First-principles data

* rhombohedral Ba2AsF (space group R-3m), (0001) facet, atoms: as cut: r²SCAN+rVV10 semilocal ionisation energy 3.68 eV, semilocal electron affinity 2.46 eV
* monoclinic Cs2BaSrI6 (space group P2_1/c): hybrid DFT (HSE06) computed least direct gap 5.12 eV
* orthorhombic ZrIrP (space group Pnma): DFT (r2SCAN) volume 15.4 Å³/atom
* orthorhombic K2SeS4 (space group P2_12_12_1): HSE06+D3 energy of formation -0.68 eV/atom